{"formula": "intermetallic AuCu₄Ag₂In₂", "sg": "#12", "xc": "LDA", "density of states within about 0.2 eV of the Fermi level [states/eV per atom]": 0.275}
{"formula": "intermetallic W₂Ir₃Co₃", "sg": "#187", "case": "+1.5% biaxial strain in the (11-20) plane, other dimensions held", "xc": "PBEsol", "density of states within about 0.2 eV of the Fermi level [states/eV per atom]": 0.722, "spin polarisation near the Fermi level [%]": 11.34, "largest spin moment on one atom [μB]": 0.624, "energy relative to the unstrained cell [meV/atom]": 13.83, "mean in-plane stress, positive in tension [GPa]": 11.15}
{"formula": "niobium nitride Nb₄N₃", "sg": "#65", "xc": "r2SCAN-L", "density of states within about 0.2 eV of the Fermi level [states/eV per atom]": 0.506}
{"formula": "In₂O₂Te", "sg": "#139", "xc": "HSE06", "density of states within about 0.2 eV of the Fermi level [states/eV per atom]": 0.151}
{"formula": "ordered CoGa₀.₇₅Al₀.₂₅", "sg": "#166", "xc": "PBEsol", "density of states within about 0.2 eV of the Fermi level [states/eV per atom]": 0.646}
{"formula": "IrNi5", "sg": "C2/m", "case": "-1.6% uniaxial strain along [001]", "xc": "r2SCAN", "density of states within about 0.2 eV of the Fermi level [states/eV per atom]": 1.120, "spin polarisation near the Fermi level [%]": -66.07, "largest spin moment on one atom [μB]": 0.867}
{"formula": "scandium bismuth sulfide Sc₄BiS₃", "sg": "#139", "case": "-1% uniaxial strain along [110]", "xc": "MS0", "density of states within about 0.2 eV of the Fermi level [states/eV per atom]": 0.470}
{"formula": "intermetallic Fe₇Ru", "sg": "#225", "xc": "OFR2", "density of states within about 0.2 eV of the Fermi level [states/eV per atom]": 1.369, "spin polarisation near the Fermi level [%]": -40.49, "largest spin moment on one atom [μB]": 2.849}
{"formula": "intermetallic Pt₂Pd₃Cu", "sg": "#123", "case": "+1.6% uniaxial strain along [100]", "xc": "r2SCAN", "density of states within about 0.2 eV of the Fermi level [states/eV per atom]": 1.413, "energy relative to the unstrained cell [meV/atom]": 1.693, "uniaxial stress, positive in tension [GPa]": 2.351}
{"formula": "ordered Hf₀.₅Zr₀.₅MoN₂", "sg": "#160", "xc": "N12", "density of states within about 0.2 eV of the Fermi level [states/eV per atom]": 0.573}
{"formula": "MnP-type MoAs", "case": "+2% biaxial strain in the (001) plane, other dimensions held", "xc": "HSE06", "density of states within about 0.2 eV of the Fermi level [states/eV per atom]": 0.383, "energy relative to the unstrained cell [meV/atom]": 15.41, "mean in-plane stress, positive in tension [GPa]": 7.248}
{"formula": "intermetallic NbRhCo₄", "sg": "#216", "case": "spins parallel", "xc": "LDA", "density of states within about 0.2 eV of the Fermi level [states/eV per atom]": 1.590, "spin polarisation near the Fermi level [%]": -61.58, "largest spin moment on one atom [μB]": 1.381}
{"formula": "ZnCuAgGeTe₄", "sg": "#82", "case": "+2% biaxial strain in the (001) plane", "xc": "r2SCAN", "density of states within about 0.2 eV of the Fermi level [states/eV per atom]": 0.075, "energy relative to the unstrained cell [meV/atom]": 3.806, "mean in-plane stress, positive in tension [GPa]": 1.043}
{"formula": "molybdenum indium oxide MoInO₂", "sg": "#166", "xc": "TASK", "density of states within about 0.2 eV of the Fermi level [states/eV per atom]": 0.419, "mean Fermi velocity [10⁵ m/s]": 6.190}
{"formula": "Si₂Ge₃C", "sg": "#156", "xc": "HSE06", "density of states within about 0.2 eV of the Fermi level [states/eV per atom]": 0.059}
{"formula": "intermetallic Ta₃Zr₂Fe₂", "sg": "#12", "xc": "r2SCAN", "density of states within about 0.2 eV of the Fermi level [states/eV per atom]": 0.818}